| crystal | symmetry | case | theory | remark | result | observed |
|---|---|---|---|---|---|---|
| TaW2Mo2 | R-3m | Hf incorporated on the W sublattice, sublattice concentration 1/14 | r²SCAN+D3(BJ)-ATM | - | mean density of states in a window of roughly ±0.4 eV centred on EF 0.422 states/eV per atom | - |
| Au3Ag7In2 | P3m1 | neutral In vacancy defect (next to 3 Ag, 3 Au and 6 In), 48 atoms/cell | HSE06 hybrid DFT | - | mean density of states in a window of roughly ±0.4 eV centred on EF 0.251 states/eV per atom | - |
| TaSn4S7Se3 | P3m1 | neutral Se vacancy (site 2 of 3), 45-atom cell | rev-vdW-DF2 | - | mean density of states in a window of roughly ±0.4 eV centred on EF 0.193 states/eV per atom | - |
| YSc2GaO | Cmcm | - | r²SCAN+rVV10 | - | mean density of states in a window of roughly ±0.4 eV centred on EF 0.705 states/eV per atom; mixing energy relative to Y3GaO and Sc3GaO in the Cmcm structure 52.73 meV per atom | - |
| Sc3InS | Pm-3m | neutral H interstitial, 40-atom cell | HSE06 hybrid DFT | - | mean density of states in a window of roughly ±0.4 eV centred on EF 0.449 states/eV per atom | - |
| Cu9CoSb2 | P-3m1 | - | TM | doubtful | mean density of states in a window of roughly ±0.4 eV centred on EF 0.612 states/eV per atom | - |
| Rb2WClI4Br | I4mm | - | r2SCAN meta-GGA | - | mean density of states in a window of roughly ±0.4 eV centred on EF 0.768 states/eV per atom | - |
| BaSr2Ag6 | P6/mmm | Li substituting for Ag, 1 in 18 | HSE06 hybrid DFT | - | mean density of states in a window of roughly ±0.4 eV centred on EF 0.366 states/eV per atom | - |
| FeCo7Ni2 | P3m1 | - | MGGAC | - | mean density of states in a window of roughly ±0.4 eV centred on EF 0.712 states/eV per atom; spin polarization near the Fermi level -64.81 %; max. atomic spin moment ms 2.810 μB | - |
| Ni3Si2Ge2 | Cm | - | MS-PBEl | - | mean density of states in a window of roughly ±0.4 eV centred on EF 0.328 states/eV per atom | - |
| Zr2RhPt3Si4 | P-4m2 | neutral Rh vacancy defect, 40 atoms/cell | DFT (PBEsol) | - | mean density of states in a window of roughly ±0.4 eV centred on EF 0.296 states/eV per atom | - |
| SrLaGa2 | P-1 | Cd incorporated on the Ga sublattice (8-fold site), sublattice concentration 1/16 | HISS | - | mean density of states in a window of roughly ±0.4 eV centred on EF 0.537 states/eV per atom | - |
| CoPd | P-6m2 | Ni substituting for Pd (site 1 of 2), 25% Ni | r2SCAN meta-GGA | - | mean density of states in a window of roughly ±0.4 eV centred on EF 0.901 states/eV per atom; spin polarization near the Fermi level -69.66 %; total spin moment ms of the cell 9.411 μB; max. atomic spin moment ms 2.184 μB | - |
| Ba2Mg3Si4 | C2/m | - | r²SCAN+rVV10 | - | mean density of states in a window of roughly ±0.4 eV centred on EF 0.253 states/eV per atom | - |
| HfZr2N | R-3m | O incorporated on the N sublattice, sublattice concentration 1/7 | HSE06 hybrid DFT | - | mean density of states in a window of roughly ±0.4 eV centred on EF 0.679 states/eV per atom | - |
| CsCl-type FeSi | - | Ag incorporated on the Fe sublattice, 6.25% Ag doping | DFT (PBEsol) | doubtful | mean density of states in a window of roughly ±0.4 eV centred on EF 0.514 states/eV per atom | - |
| Mn6ZnGeN2 | P4/mmm | neutral Zn-on-Ge antisite defect, 40 atoms/cell | DFT (PBEsol) | - | mean density of states in a window of roughly ±0.4 eV centred on EF 0.808 states/eV per atom; spin polarization near the Fermi level -14.61 %; total spin moment ms of the cell 25.47 μB; max. atomic spin moment ms 1.295 μB | - |
| Pd5ZnP | P4/mmm | - | HSE06 hybrid DFT | - | mean density of states in a window of roughly ±0.4 eV centred on EF 0.280 states/eV per atom | - |
| Cr3As | Pm-3n | neutral Cr vacancy, 32-atom cell | DFT (PBEsol) | - | mean density of states in a window of roughly ±0.4 eV centred on EF 0.840 states/eV per atom; spin polarization near the Fermi level -0.19 %; total spin moment ms of the cell 0.668 μB; max. atomic spin moment ms 0.471 μB | - |
| D022 VPt3 | - | - | MS0 | - | mean density of states in a window of roughly ±0.4 eV centred on EF 0.867 states/eV per atom; spin polarization near the Fermi level 28.82 %; max. atomic spin moment ms 1.315 μB | VPt3 (phase not stated): ordered moment = 1 μB (for V, 1.7 K, atomically ordered) |
| CuHf2Bi3 | P-4m2 | neutral native Bi interstitial, 24 atoms/cell | r2SCAN meta-GGA | - | mean density of states in a window of roughly ±0.4 eV centred on EF 0.421 states/eV per atom | - |
| Pt4Ni | I4/m | - | r2SCAN meta-GGA | - | mean density of states in a window of roughly ±0.4 eV centred on EF 1.109 states/eV per atom; spin polarization near the Fermi level -29.25 %; max. atomic spin moment ms 1.068 μB | - |
| Ru3Pt | P63/mmc | Cu incorporated on the Ru sublattice, sublattice concentration 1/18 | r²SCAN+SOC | - | mean density of states in a window of roughly ±0.4 eV centred on EF 1.052 states/eV per atom | - |
| CoAg3Al4 | C222 | - | DFT-LDA | - | mean density of states in a window of roughly ±0.4 eV centred on EF 0.380 states/eV per atom | - |
| Mg14CuAl | P-6m2 | neutral Mg vacancy defect (next to 2 Cu and 10 Mg), 48 atoms/cell | DFT-LDA | - | mean density of states in a window of roughly ±0.4 eV centred on EF 0.320 states/eV per atom | - |
| MgIrPtZn | F-43m | - | r2SCAN meta-GGA | - | mean density of states in a window of roughly ±0.4 eV centred on EF 0.275 states/eV per atom | - |
| ZnSn2 | Fm-3m | - | r²SCAN+SOC | doubtful | mean density of states in a window of roughly ±0.4 eV centred on EF 0.300 states/eV per atom | - |
| IrCuAl6 | P4/mmm | neutral Al-on-Ir antisite, 32-atom cell | BEEF-vdW | - | mean density of states in a window of roughly ±0.4 eV centred on EF 0.367 states/eV per atom | - |
| Zr2MoCu | Fm-3m | neutral H interstitial, 32-atom cell | HSEsol | - | mean density of states in a window of roughly ±0.4 eV centred on EF 0.573 states/eV per atom | - |
| ZrTi2Pt9 | P4/mmm | neutral Pt vacancy (site 3 of 4), 24-atom cell | HSE06 hybrid DFT | doubtful: the average over energy may be far from the value at the Fermi level itself, and can even change the other way | mean density of states in a window of roughly ±0.4 eV centred on EF 0.336 states/eV per atom | - |
| Ni3Si | Pm-3m | Pb incorporated on the Si sublattice, sublattice concentration 1/8 | r2SCAN meta-GGA | - | mean density of states in a window of roughly ±0.4 eV centred on EF 0.624 states/eV per atom | - |
| Sc2Zn3Al | P63/mmc | - | rev-vdW-DF2 | - | mean density of states in a window of roughly ±0.4 eV centred on EF 0.795 states/eV per atom | - |